Computed values

CuO40Sn3Ti16 (space group P1)
functional: r2SCAN
cell volume per atom: 10.7 Å³ per atom

(010) Mg4MnO5 surface (space group Immm)
functional: r2SCAN
surface formation energy: 0.99 J m⁻²

FeS5Sm2Sr (space group I4/mcm)
functional: r2SCAN
volumetric mass density: 5.05 g/cm^3
formation energy ΔE_cp relative to the most competing phases: 59 meV per atom

LiPd72Si23 (space group P1)
functional: r2SCAN
E_form: -0.59 eV/atom